According to HSE06, NaBi2US6 (R3) has a calculated band gap of 2.08 eV. According to HSE06, Ba2FeO6Ti (P3m1) has a calculated band gap of 0.00 eV. Measurements on SrRuO3 (Pnma) find a band gap of 0 eV (a metal, no gap). At the r2SCAN level, monostrontium ruthenate (Cmcm) shows a calculated band gap of 0.53 eV. According to HSE06, ScSe (Cmcm) has a calculated band gap of 0.00 eV. At the HSE06 level, GeInLaS4 (P2_1) shows a calculated band gap of 2.17 eV. At the r2SCAN level, Ag3Pt7 (Amm2) shows a calculated band gap of 0.00 eV. According to HSE06, PbLuCuS3 (Cmcm) has a calculated band gap of 2.34 eV. According to HSE06, HoITe (Pmmn) (remark: 4f levels left out) has a calculated band gap of 1.98 eV. At the r2SCAN level, Zr3RuRh2 (P4/mmm) shows a calculated band gap of 0.00 eV. At the r2SCAN level, AgNi2Y6 (Immm) shows a calculated band gap of 0.00 eV. According to HSE06, BaSe8Zr4 (R-3m) has a calculated band gap of 0.00 eV. At the HSE06 level, AlBiK2Te4 (I-42m) shows a calculated band gap of 1.14 eV.